DFT results

When H2 (solid, P63/mmc) at ambient pressure is measured, the optical gap is 11.1 eV (solid hydrogen, absorption edge, approximate). At the HSE06+D3 level, H (Pa-3) (at 3 GPa) shows a theoretical minimum vertical band gap of 11.33 eV.

At the PET-OMAD-S (machine-learned potential) level, Nb3Ru2Mo2 intermetallic (R-3m, #166) shows an E_f of 0.0 eV atom⁻¹.

According to HSE06+D3, Sb2S2Se (R-3m, #166) has an a-axis length of 3.907 Å, a lattice parameter c of 28.76 Å, a volumetric mass density of 5.066 g/cc, an average nearest-neighbor distance of 2.711 Å, a shortest center-to-vertex distance in the Se coordination polyhedron of 2.956 Å and a maximum distance from Se to its first-shell neighbors of 2.956 Å.

According to DFT-r2SCAN, the mercury cadmium selenide HgCdSe2 (R3m, #160) has a lowest optical phonon frequency at Γ (imaginary shown as negative) of 18.78 cm^-1.

At the BEEF-vdW level, KScTe2 (P63/mmc) (remark: without LO-TO splitting) shows an ω_max(Γ) of 227 cm^-1.

According to DFT (LDA), the calcium magnesium hydride CaMg2H6 (P4/mmm, #123) (+1.6% biaxial strain in the (110) plane) has a lowest optical phonon frequency at Γ (imaginary shown as negative) of 142.7 cm^-1, an average electronic part of the relative permittivity of 4.150 and a mean long-wavelength refractive index of 2.037.

At the DFT (LDA) level, SrOs2O6 (P-31m) shows a C44 of 45.45 GPa, a polycrystalline Poisson's ratio ν (Hill average) of 0.348, a polycrystalline P-wave velocity of 4.469 km/s, a speed of sound (shear waves, polycrystal) of 2.157 km/s and a Debye temperature from elastic constants of 304.6 K.

According to DFT-r2SCAN, the nickel antimonide Ni5Sb (Cmmm, #65) has an average volume per atom of 12 A^3/atom.

At the DFT-HSE06 level, ZnAgAu2Y2Mg2 (P-4m2, #115) (on the lattice of Mg2Sc2Au2AgZn) shows a density of states within about 0.2 eV of the Fermi energy of 0.457 states/eV per atom.

At the HSEsol level, the hafnium zirconium selenide HfZrSe10 (Amm2, #38) (remark: doubtful: it includes the strain energy of another functional's geometry) shows an alloy formation enthalpy from the Cmcm parent compounds ZrSe5 and HfSe5 of 0.045 meV/atom.

At the rev-vdW-DF2 level, Sn2SSe2Te (P3m1, #156) shows a density of states within about 0.2 eV of the Fermi energy of 0.265 states/eV per atom, a Hill-averaged shear modulus GH of 13.47 GPa, a Hill Young's modulus EH of 35.41 GPa, a C11 of 75.79 GPa, a C12 of 29.62 GPa and a C13 of 22.75 GPa.

At the r2SCAN+D3(BJ) level, SnCu2SiO6 (Pmm2, #25) (remark: not the ground state) shows an average volume per atom of 12 A^3/atom.

At the DFT (LDA) level, Sr8CoIrAu2 intermetallic (I4/mmm, #139) shows a net spin moment of 0.0 μ_B/atom.

At the DFT-r2SCAN level, chalcopyrite CdSnAs2 (I-42d) shows an average volume per atom of 28 A^3/atom.

At the HSE06+D3(BJ) level, N2SeS2O2 (C2/c, #15) (at 1 GPa) shows a theoretical electronic band gap of 2.3 eV.

At the DFT-PBEsol level, the cadmium mercury zinc sulfide CdHgZn2S4 (R3m, #160) (remark: without LO-TO splitting) shows an ω_max(Γ) of 331 cm^-1.